Computed values

amorphous SiO2 film surface with an areal OH density of 4.1/nm², dicarbonyl(methylcyclopentadienyl)(nitrosyl)molybdenum adsorbed on a full inhibitor layer of acetic acid (bound by AcOH + OH* → C2H3O2* + H2O; 3.4 per nm²), surface cell area 1.45 nm²
functional: transition-state theory on ωB97M-V//r²SCAN+rVV10
remark: not checked against measurements; one patch of a glass that a learned potential made; the slab has a lower form; with estimated vibrations
Arrhenius desorption activation energy of the intact molecule at 250 °C: 0.69 eV
log10(k_des/s⁻¹) for molecular desorption at 150 °C: 9.7
log10(k_des/s⁻¹) for molecular desorption at 250 °C: 11.3
log10(k_des/s⁻¹) for molecular desorption at 350 °C: 12.3

amorphous HfO2 film surface with an areal OH density of 6.7/nm², H2O adsorbed on a full inhibitor layer of iodoethane (bound by EtI → C2H5* + I*; 1.7 per nm²), surface cell area 1.19 nm²
functional: transition-state theory on rev-vdW-DF2//r²SCAN+rVV10
remark: r2SCAN+rVV10 missed its lab check on layers' densities and losses; one patch of a glass that a learned potential made
Arrhenius desorption activation energy of the intact molecule at 250 °C: 0.58 eV
log10(k_des/s⁻¹) for molecular desorption at 150 °C: 9.3
log10(k_des/s⁻¹) for molecular desorption at 250 °C: 10.6
log10(k_des/s⁻¹) for molecular desorption at 350 °C: 11.5
log10(k_des/s⁻¹) for molecular desorption at 450 °C: 12.1

W(110) (clean surface), H2 adsorbed on a full inhibitor layer of 2,2,6,6-tetramethyl-3,5-heptanedione (enol) (bound by Hthd → C11H19O2* + ½ H2; 1.3 per nm²), surface cell area 1.48 nm²
functional: transition-state theory on r²SCAN+rVV10
remark: this method missed its lab check on layers' densities and losses
Arrhenius desorption activation energy of the intact molecule at 250 °C: 0.00 eV
log10 of the attempt frequency for molecular desorption in s⁻¹ at 250 °C: 12.4
log10(k_des/s⁻¹) for molecular desorption at 150 °C: 12.3
log10(k_des/s⁻¹) for molecular desorption at 250 °C: 12.3
log10(k_des/s⁻¹) for molecular desorption at 350 °C: 12.3
log10(k_des/s⁻¹) for molecular desorption at 450 °C: 12.3

pristine (100) surface of TiN, MoO2Cl2 adsorbed on a full inhibitor layer of butanoic acid (bound by nPrCOOH → C4H7O2* + ½ H2; 5.6 per nm²), surface cell area 1.78 nm²
functional: transition-state theory on rev-vdW-DF2//r²SCAN+rVV10
remark: not checked against measurements; the adsorbed precursor is ionized, so this holds only at about one per cell; with estimated vibrations
Arrhenius desorption activation energy of the intact molecule at 400 °C: 0.46 eV
log10(k_des/s⁻¹) for molecular desorption at 250 °C: 12.0
log10(k_des/s⁻¹) for molecular desorption at 400 °C: 13.0

Ru(0001) (clean surface), TiBr4 adsorbed on a full inhibitor layer of butanethiol (bound by BuSH → C4H9S* + ½ H2; 5.7 per nm²), surface cell area 1.57 nm²
functional: transition-state theory on optB88-vdW//r²SCAN+rVV10
remark: not checked against measurements; with estimated vibrations
Arrhenius desorption activation energy of the intact molecule at 400 °C: 0.70 eV
log10(k_des/s⁻¹) for molecular desorption at 250 °C: 10.0
log10(k_des/s⁻¹) for molecular desorption at 400 °C: 11.5
log10(k_des/s⁻¹) for molecular desorption at 550 °C: 12.5